First-principles data

At the DD-PBE0 on HSE06 geometries level, the Ti(Hf)–F(O) complex in ordered Hf0.5Zr0.5O2 in Pc, no. 7 (polar orthorhombic phase, Hf and Zr in alternate (001) planes, charge -1, spin 1, on the O site with 2 Hf and 1 Zr at a mean 2.11 Å, about C1 symmetry, nucleus: F with 1 Ti at 2.19 Å, 1 Hf at 2.23 Å, 1 Zr at 2.24 Å and 1 O at 2.47 Å, part of the defect, 2.19 Å from the atom with the most spin) shows an isotropic ¹⁹F hyperfine coupling a of -3.34 MHz, an axial ¹⁹F hyperfine coupling b (A∥ = a + 2b) of -3.22 MHz and a net spin on the atom (in its Voronoi cell) of 0.034 electrons.